DFT results

Within r²SCAN, Ba4GeSiO4 in Pmn21, orthorhombic is found to have a shear modulus of 23 GPa and a modulus of elasticity in tension of 58 GPa.